Calculated properties

Within rev-vdW-DF2, a double C substitution at adjacent upper and lower S sites of an isolated 2H-WS2 monolayer (remark: not checked against measurements) is found to have a formation energy when neutral (from graphite and α-S) of 6.93 eV.

in-plane C_Se + V_Se pair in a suspended 2H-MoSe2 monolayer was studied in HSE06 (remark: a lower bound, as the guest's own compounds aren't counted; not checked against measurements), where its zero-charge formation energy under molybdenum-rich conditions, with carbon from graphite equals 4.04 eV and its zero-charge formation energy under selenium-rich conditions, with carbon from graphite equals 6.35 eV.

the W-on-Mo substitutional defect in suspended monolayer 2H-MoS2 subjected to 4% equibiaxial tension was studied in r2SCAN+rVV10 (remark: not checked against measurements), where its zero-charge formation energy from bcc W and bcc Mo metals equals 0.21 eV.

Within r2SCAN+rVV10, the adjacent Nb_Mo–O_Te complex in free-standing monolayer 2H-MoTe2 (remark: not checked against measurements) is found to have a formation energy when neutral (from bcc Nb, O2 gas, bcc Mo and solid Te) of -2.79 eV.

OH occupying one tellurium site in suspended monolayer GaTe was studied in r2SCAN+rVV10 (remark: not checked against measurements), where its formation energy when neutral (from O2 gas, H2 gas and solid Te) equals -0.95 eV.

freestanding monolayer h-BN with Nb substituted at the N site was studied in HSE06 (remark: the same atoms are lower as another defect; depends on the cell's size; a lower bound, as the guest's own compounds aren't counted; not checked against measurements), where its neutral dopant formation energy in B-rich conditions with bcc Nb as the dopant reference equals 7.87 eV and its neutral dopant formation energy in N-rich conditions with bcc Nb as the dopant reference equals 10.54 eV.